First-principles data

Task: estimate the GGA-PBEsol result for a neutral As vacancy (site 2 of 5) in InAl5As5Sb in Cm (36-atom cell) (remark: doubtful).
Answer: cell spin magnetic moment 0.244 μB and maximum atom-resolved spin moment 0.022 μB

Task: estimate the HLE17 result for Al substituting for Mg in MgO2 in Pa-3 (1 in 16).
Answer: cell spin magnetic moment 0.975 μB and maximum atom-resolved spin moment 0.074 μB

Task: estimate the BEEF-vdW result for a Sn substitutional on Pb in nickel lead fluoride NiPbF$_{6}$ in R$\bar{3}$ (1 in 4).
Answer: cell spin magnetic moment 7.998 μB and maximum atom-resolved spin moment 1.691 μB

Q: What does r²SCAN give for a N substitutional on O (next to 2 Ca and 4 Sr) in ordered Sr$_{0.5}$Ca$_{0.5}$O in P4/mmm (1 in 16)?
A: The cell spin magnetic moment is 1 μB.

Task: estimate the r²SCAN result for a Mn substitutional on Ga in Ga$_{2}$S$_{2}$Te in I4$_{1}$md (1 in 12).
Answer: cell spin magnetic moment 3.99 μB and maximum atom-resolved spin moment 4.141 μB

Q: What does HLE17 give for Ce substituting for Sc in wolframite-type ScTaO4 in P2/c (1 in 4)?
A: The cell spin magnetic moment is 1 μB and the maximum atom-resolved spin moment is 1.008 μB.

Q: What does r2SCAN+D3(BJ)-ATM give for a neutral N interstitial in Hf3N2O3 in Cmc21 (32-atom cell)?
A: The cell spin magnetic moment is 1 μB and the maximum atom-resolved spin moment is 0.224 μB.

Q: What does GGA-PBEsol give for a neutral I vacancy (site 2 of 2) in RbScTl2I6 in R3 (30-atom cell)?
A: The cell spin magnetic moment is 1 μB and the maximum atom-resolved spin moment is 0.398 μB.

Q: What does DFT-LDA give for a Ta substitutional on Ti in Ruddlesden-Popper Sr$_{2}$TiO$_{4}$ in I4/mmm (1 in 9) (remark: doubtful)?
A: The cell spin magnetic moment is 0.107 μB and the maximum atom-resolved spin moment is 0.011 μB.

Q: What does r²SCAN give for an As substitutional on Te (3-fold site) in indium telluride In$_{2}$Te$_{3}$ in Cm (1 in 21) (remark: doubtful)?
A: The cell spin magnetic moment is 0.477 μB and the maximum atom-resolved spin moment is 0.043 μB.

Q: What does GGA-PBEsol give for a neutral Ti antisite on the W site in potassium titanium tungsten nitride K$_{2}$TiWN$_{4}$ in I$\bar{4}$ (40-atom cell) (remark: doubtful: the moment doesn't fit the electron count, so bands are partly filled on this k-mesh)?
A: The cell spin magnetic moment is 1.852 μB and the maximum atom-resolved spin moment is 0.211 μB.

Task: estimate the PBEsol+SOC result for a neutral O interstitial in Rb2FeSe2O6 in R-3m (44-atom cell).
Answer: cell spin magnetic moment 17.99 μB, maximum atom-resolved spin moment 3.817 μB and highest atom-resolved orbital moment m$_{L}$ in absolute value 0.109 μB

Task: estimate the r2SCAN+rVV10 result for a Se substitutional on Br (next to 1 Fe) in cesium iron bromide Cs$_{3}$FeBr$_{5}$ in I4/mcm (1 in 20).
Answer: cell spin magnetic moment 17 μB and maximum atom-resolved spin moment 3.694 μB

Q: What does BEEF-vdW give for a Na substitutional on Ba in tetragonal BaWO$_{4}$ (1 in 8)?
A: The cell spin magnetic moment is 0.997 μB and the maximum atom-resolved spin moment is 0.059 μB.

Q: What does AK13 give for an Ir substitutional on Mg in chalcopyrite MgSiP$_{2}$ (1 in 10)?
A: The cell spin magnetic moment is 0.999 μB and the maximum atom-resolved spin moment is 0.456 μB.

Q: What does r2SCAN+rVV10 give for the indium iron selenide In$_{7}$FeSe$_{8}$ in Pm (middle pair)?
A: The cell spin magnetic moment is 8 μB and the maximum atom-resolved spin moment is 3.463 μB.

Q: What does r²SCAN give for As substituting for C in RbC2O2 in P-1 (1 in 12)?
A: The cell spin magnetic moment is 1 μB and the maximum atom-resolved spin moment is 0.139 μB.

Task: estimate the vdW-DF-cx result for a neutral Cd vacancy (site 2 of 2) in CdSbO3 in R3 (30-atom cell) (remark: doubtful).
Answer: cell spin magnetic moment 0.250 μB and maximum atom-resolved spin moment 0.063 μB

Q: What does OFR2 give for a Ru substitutional on Ag in AgBC$_{4}$N$_{4}$ in P$\bar{4}$3m (1 in 4)?
A: The cell spin magnetic moment is 3 μB and the maximum atom-resolved spin moment is 2.112 μB.

Task: estimate the mBEEF result for a neutral Sn vacancy defect in magnesium gallium tin oxide MgGa$_{2}$SnO$_{6}$ in P$\bar{3}$m1 (40-atom cell) (remark: doubtful: the moment doesn't fit the electron count, so bands are partly filled on this k-mesh).
Answer: cell spin magnetic moment 3.449 μB and maximum atom-resolved spin moment 0.490 μB

Q: What does r²SCAN give for a neutral Cl vacancy defect in potassium indium chloride K$_{3}$InCl$_{6}$ in R$\bar{3}$ (30-atom cell)?
A: The cell spin magnetic moment is 1 μB and the maximum atom-resolved spin moment is 0.296 μB.

Q: What does r2SCAN+D3(BJ)-ATM give for Ti substituting for Sc (site 1 of 2) in ScGaO3 in R3 (1 in 8)?
A: The cell spin magnetic moment is 1 μB and the maximum atom-resolved spin moment is 0.652 μB.

Task: estimate the GGA-PBEsol result for a neutral Ni antisite on the Zr site (10-fold site) in Zr$_{3}$Ni$_{4}$Sb$_{2}$As$_{2}$ in Fmm2 (33-atom cell) (remark: doubtful: it relaxed to a cell whose proportions differ from the given one's by over 8%).
Answer: cell spin magnetic moment 2.451 μB and maximum atom-resolved spin moment 0.835 μB

Task: estimate the SCAN+rVV10 result for a neutral O vacancy (site 12 of 12) in MoO3 in P1 (32-atom cell) (remark: doubtful).
Answer: cell spin magnetic moment 0.375 μB and maximum atom-resolved spin moment 0.109 μB

Task: estimate the r2SCAN+rVV10 result for a neutral Se vacancy (next to 3 Cr) in Cr3GaTiSe8 in R3m (26-atom cell).
Answer: cell spin magnetic moment 19.92 μB and maximum atom-resolved spin moment 3.387 μB

Q: What does r2SCAN+rVV10 give for S substituting for Br in CsTlBr2 in R-3m (1 in 14)?
A: The cell spin magnetic moment is 1 μB and the maximum atom-resolved spin moment is 0.489 μB.

Task: estimate the DFT-LDA result for a neutral Ga vacancy defect (site 1 of 4) in Ga$_{2}$AlPAs$_{2}$ in P3m1 (48-atom cell) (remark: doubtful).
Answer: cell spin magnetic moment 0.908 μB

Task: estimate the GGA-PBEsol result for a neutral I vacancy in CsCaI3 in R-3c (30-atom cell).
Answer: cell spin magnetic moment 1 μB and maximum atom-resolved spin moment 0.086 μB

Q: What does SOGGA11 give for a neutral In vacancy defect (site 1 of 6) in In$_{6}$NPAs$_{4}$ in Pm (24-atom cell) (remark: doubtful: the moment doesn't fit the electron count, so bands are partly filled on this k-mesh)?
A: The cell spin magnetic moment is 0.777 μB and the maximum atom-resolved spin moment is 0.182 μB.

Q: What does r²SCAN give for a Zn substitutional on Si (site 2 of 2) in SiO$_{2}$ in P2$_{1}$2$_{1}$2$_{1}$ (1 in 8)?
A: The cell spin magnetic moment is 2 μB and the maximum atom-resolved spin moment is 0.552 μB.

Task: estimate the optB88-vdW result for a Cu substitutional on Zn (site 1 of 2) in mercury zinc sulfide HgZn$_{2}$S$_{3}$ in R3m (1 in 8) (remark: doubtful: the moment doesn't fit the electron count, so bands are partly filled on this k-mesh).
Answer: cell spin magnetic moment 0.539 μB and maximum atom-resolved spin moment 0.137 μB

Task: estimate the GGA-PBEsol result for Cr substituting for Ge in Ge2As2Te5 in P-3m1 (1 in 8) (remark: doubtful: the run may have ended in a false, metastable or unconverged electronic or spin state).
Answer: cell spin magnetic moment 0.000 μB and maximum atom-resolved spin moment 0.000 μB